[r2SCAN+rVV10] aluminum selenide in Cc, monoclinic, at 300 K: 3rd-order/2nd-order force ratio in percent for thermal displacements with classical statistics = 17, four-phonon scattering as a percentage of all scattering of heat-carrying phonons = 9, coherences' conductivity κ_C as a percentage of total lattice thermal conductivity = 2
[r2SCAN+U] YCrSeO₆ in P-31c, trigonal, at 300 K: 3rd-order/2nd-order force ratio in percent for thermal displacements with classical statistics = 12, four-phonon scattering as a percentage of all scattering of heat-carrying phonons = 4, coherences' conductivity κ_C as a percentage of total lattice thermal conductivity = 3
[DFT (r2SCAN)] Co₅FeS₈ in F-43m, cubic, at 600 K: 3rd-order/2nd-order force ratio in percent for thermal displacements with classical statistics = 24, four-phonon scattering as a percentage of all scattering of heat-carrying phonons = 8, coherences' conductivity κ_C as a percentage of total lattice thermal conductivity = 4
[DFT (r2SCAN)] KPrO₂ in R-3m, rhombohedral, at 300 K: 3rd-order/2nd-order force ratio in percent for thermal displacements with classical statistics = 20, four-phonon scattering as a percentage of all scattering of heat-carrying phonons = 10, coherences' conductivity κ_C as a percentage of total lattice thermal conductivity = 3